We ran r²SCAN+rVV10 on Re on Mo's site in free-standing monolayer MoS2 (2H) under 2% biaxial tension and found that its lowest-energy charge state for a mid-gap Fermi level is 1 e.

We ran rev-vdW-DF2 on the Nb_W defect in freestanding single-layer 2H-WSe$_{2}$ at −2% biaxial strain and found that its lowest-energy charge state for a mid-gap Fermi level is -1 e.

When In on W's site in free-standing monolayer 2H-WS2 is calculated with HSE06 hybrid DFT, the lowest-energy charge state for a mid-gap Fermi level is 0.00 e, the highest accessible stable charge state q is 1 e and the most negative thermodynamically stable charge is -1 e.

We ran HSE06 hybrid DFT on Si-site Mg in free-standing MoSi$_{2}$N$_{4}$ single layer and found that its lowest-energy charge state for a mid-gap Fermi level is -1 e, its highest accessible stable charge state q is 0.00 e and its most negative thermodynamically stable charge is -2 e.

We ran dielectric-dependent range-separated hybrid r²SCAN on S on Te's site in free-standing monolayer 2H-MoTe2 and found that its lowest-energy charge state for a mid-gap Fermi level is 0.00 e and its only stable charge state is 0.00 e.

We ran r²SCAN+rVV10 on Si_Hf in free-standing monolayer 1T-HfS$_{2}$ and found that its lowest-energy charge state for a mid-gap Fermi level is 0.00 e.

We ran dielectric-dependent range-separated hybrid r²SCAN on Se-site O in free-standing InSe single layer and found that its lowest-energy charge state for a mid-gap Fermi level is 0.00 e and its only stable charge state is 0.00 e.

We ran dielectric-dependent range-separated hybrid r²SCAN on Cr on Se's site in free-standing monolayer 2H-MoSe2 and found that its lowest-energy charge state for a mid-gap Fermi level is 0.00 e, its highest accessible stable charge state q is 1 e and its most negative thermodynamically stable charge is -1 e.

When an adatom of Se on the Se face on free-standing monolayer WSSe (Janus 2H) is calculated with r²SCAN+rVV10, the lowest-energy charge state for a mid-gap Fermi level is 0.00 e.

We ran rev-vdW-DF2 on isolated Na adatom on an unsupported hBN monolayer (remark: a further charge may be stable) and found that its lowest-energy charge state for a mid-gap Fermi level is 0.00 e.

When Pt adatom on free-standing phosphorene is calculated with HSE06 hybrid DFT, the lowest-energy charge state for a mid-gap Fermi level is 0.00 e and the only stable charge state is 0.00 e.

We ran r²SCAN+rVV10 on Si_Sn in free-standing monolayer 1T-SnSe$_{2}$ (remark: a further charge may be stable) and found that its lowest-energy charge state for a mid-gap Fermi level is 0.00 e.

When S on the Se sublattice in 2D Janus MoSSe (2H, free-standing monolayer) is calculated with dielectric-dependent range-separated hybrid r²SCAN, the lowest-energy charge state for a mid-gap Fermi level is 0.00 e and the only stable charge state is 0.00 e.